Calculated properties

- gas-phase dissociative electron attachment e⁻ + Mn(EtCp)(OH) → Mn(EtCp)⁻ + OH: B2GP-PLYP-D3(BJ)//ωB97X-D3(BJ) (remark: not checked against measurements) thermochemical threshold energy at 0 K 3.38 eV
- reaction CN* → C* + N* on Ru/Si-terminated CsCl-type RuSi(110) precovered with 14.4 Si per nm², surface cell area 0.97 nm²: r2SCAN+rVV10//rev-vdW-DF2 (remark: the same calculation in rev-vdW-DF2 missed its lab check on clean surfaces' barriers; the surface itself rearranges; an adsorbed state may be short-lived; only an estimate, as no saddle converged) activation barrier from the adsorbed reactant 1.20 eV
- amorphous oxide with a metal composition of In:Ga:Zn = 3:1:1, O atom (bonded to 2 In and 1 Ga; 3.71 Å from the defect) at an O vacancy (charge 0; the missing O was bonded to 2 In and 1 Ga; nearest metals In at 1.6 Å, Ga at 1.7 Å, In at 2.2 Å, In at 3.1 Å and Zn at 3.5 Å): HSE06 on r2SCAN geometries (remark: such values missed their lab check; a learned potential made the glass) quadrupole coupling C_Q of ¹⁷O 5.30 MHz
- m-zirconia, zirconium-site germanium next to zirconium-site magnesium (Ge_Zr–Mg_Zr), charge -1, spin 1/2, about C1 symmetry, nucleus: Zr with 7 O at 2.05 to 2.31 Å, 3.64 Å from the atom with the most spin: HSE06 (remark: this charge is never the stable one) quadrupole coupling eQVzz/h of ⁹¹Zr -30.5 MHz, field-gradient asymmetry η 0.45, net spin on the atom (in its Voronoi cell) 0.000 electrons, net s spin on the atom (in its PAW sphere) -0.001 electrons, net d spin on the atom (in its PAW sphere) -0.001 electrons
- amorphous oxide with a metal composition of In:Ga:Zn = 4:1:1, In atom (bonded to 6 O; 3.61 Å from the defect) at interstitial H (charge -1; as H on metal; nearest metals Ga at 1.6 Å, In at 2.8 Å, In at 3.1 Å, In at 3.3 Å and Ga at 3.3 Å): r²SCAN (remark: such values missed their lab check, which had only other elements; a learned potential made the glass; usually not the lowest form at this charge) quadrupole coupling C_Q of ¹¹⁵In 145 MHz, field-gradient asymmetry η 0.33
- reaction cyclo[C(CH3)(NCH3)N(CH3)SiH2]* → cyclo[C(CH3)(NCH3)N(CH3)SiH]* + H* on Ni/Si-terminated NiSi(010) (axes b < a < c): rev-vdW-DF2 (remark: not checked against measurements; a bond is so stretched that an adsorbate may be little more than its pieces) reaction energy (each species adsorbed separately) -0.56 eV
- wurtzite GaN [P63mc], interstitial Mo, charge +3, spin 3/2, about Cs symmetry, nucleus: Mo with 6 N at 2.04 to 2.45 Å and 5 Ga at 2.44 to 2.69 Å, part of the defect and with the most spin: HSE06 (remark: transition-metal guests' couplings missed their lab check; the orbital term is left out, and may be large) principal ⁹⁵Mo hyperfine value (smallest in size) 70.2 MHz, principal ⁹⁵Mo hyperfine value (middle in size) 72.7 MHz, principal ⁹⁵Mo hyperfine value (largest in size) 73.2 MHz, core-polarization part of the isotropic ⁹⁵Mo hyperfine coupling 14.2 MHz
- Na on W's site in amorphous WSi2, mean over sites: r²SCAN (remark: not checked against measurements; a learned potential made the glass; some hops don't start from their lowest state; some hops differ from the host atom's; only 1 site gave a value; sites were chosen for an easy hop of the host's atom) binding energy to a neighbouring W vacancy (positive if they attract) 0.62 eV, activation energy of the vacancy hop relative to W's own (barrier difference less binding) -2.43 eV
- bare AlN (10-10) substrate, Ti atom (in C6H18N3Ti; bonded to 3 N, and to 2 N of the surface) of the adsorbed product of the step Ti(NMe2)4 → Ti(NMe2)3* + NMe2*, at a coverage of 1.08/nm²: r2SCAN ΔSCF on r2SCAN+rVV10 geometries (remark: its lab check passed, but had no case like this; its calibration, in a metal, may not carry over; the product may have lower forms; less sure, as electrons probably drifted into a level that the hole pulls down; less sure for a transition metal in a compound) core-level Ti 2p3/2 binding energy (from the vacuum level of the adsorbate-free surface, calibrated to one measured line) 461.40 eV
- amorphous oxide with a metal composition of In:Ga:Zn = 1:3:2, metal atom (of those within 4 Å) whose 1s level changes most at interstitial H (charge +1): r²SCAN (remark: such values missed their lab check; a learned potential made the glass; some sites include a lasting rearrangement of the glass) size of the quadrupole coupling C_Q of ⁷¹Ga (highest of 15 sites where that is Ga) 35.4 MHz, scatter (1σ) of the size of the quadrupole coupling C_Q of ⁷¹Ga (over 15 sites where that is Ga) 7.9 MHz
- amorphous oxide with a metal composition of In:Ga:Zn = 2:3:1, O atom (of a hydroxyl; neighbours Ga at 1.87 Å (which has 4 O), In at 2.26 Å (5 O), In at 2.45 Å (5 O); H at 1.032 Å; 1.03 Å from the defect) at interstitial H (charge -1; as a hydroxyl; nearest metals Ga at 2.3 Å, Ga at 2.4 Å, In at 2.7 Å, In at 2.8 Å and In at 3.0 Å): r²SCAN (remark: such values missed their lab check; a learned potential made the glass; metals trap two of the electrons, and in HSE06 such forms are almost never as stable as charge +1; includes a lasting rearrangement of the glass) quadrupole coupling C_Q of ¹⁷O 3.80 MHz, field-gradient asymmetry η 0.62
- 4H-SiC [P63mc], As on Si's site next to Si on C's site, 4H polytype, charge 0, spin 1/2, on the hexagonal site of C and the quasi-cubic site of Si, about Cs symmetry, nucleus: C with 3 Si at 1.87 Å and 1 As at 1.98 Å, 1.98 Å from the atom with the most spin: HSE06 (remark: this charge is never the stable one) principal ¹³C hyperfine value (smallest in size) 88.4 MHz, principal ¹³C hyperfine value (middle in size) 88.5 MHz, principal ¹³C hyperfine value (largest in size) 118 MHz, core-polarization part of the isotropic ¹³C hyperfine coupling -9.68 MHz